r²SCAN gives Si7C4Ge3 [P1] a DOS near E_F (about ±0.4 eV) of 0.131 states/eV per atom.
HSE gives Zr replacing Nb in L12 NbRu3 (11.1% Zr) a DOS near E_F (about ±0.4 eV) of 0.867 states/eV per atom.
r²SCAN gives Fe replacing Co in hexagonal CaCo2In9 [P6/mmm] (1 in 6) a DOS near E_F (about ±0.4 eV) of 0.321 states/eV per atom.
optB88-vdW gives a sheet of HfNb2Se6 a DOS near E_F (about ±0.4 eV) of 0.525 states/eV per atom.
GGA-PBEsol gives monoclinic La2Ni2Ga [C2/c] a DOS near E_F (about ±0.4 eV) of 0.748 states/eV per atom.
r²SCAN+SOC predicts that F substituting for O in BaPtBiO6 [P312] (1 in 18) has a DOS near E_F (about ±0.4 eV) of 0.419 states/eV per atom.
rev-vdW-DF2 gives a neutral C interstitial in LaRu [P63/mmc] (32-atom cell) (remark: doubtful) a DOS near E_F (about ±0.4 eV) of 0.639 states/eV per atom.
HSE predicts that the neutral Sc self-interstitial in trigonal Sc2Se [P-3m1] (27-atom cell) (remark: doubtful: a label or description may not fit the structure that was computed) has a DOS near E_F (about ±0.4 eV) of 0.671 states/eV per atom.
GGA-PBEsol predicts that the neutral Sc vacancy in tetragonal Y2ScAs2 [P4/mbm] (30-atom cell) has a DOS near E_F (about ±0.4 eV) of 0.702 states/eV per atom.
HSE gives monoclinic Sr2Ni2SnGe3 [Cm] a DOS near E_F (about ±0.4 eV) of 0.370 states/eV per atom.
GGA-PBEsol predicts that Y replacing Sc (site 2 of 4) in orthorhombic Sc6CoAg2 [Amm2] (1 in 18) (remark: doubtful: it relaxed to a cell whose proportions differ from the given one's by over 8%) has a DOS near E_F (about ±0.4 eV) of 1.392 states/eV per atom.
HISS gives rhombohedral NiAg2Al5 [R3m] a DOS near E_F (about ±0.4 eV) of 0.284 states/eV per atom.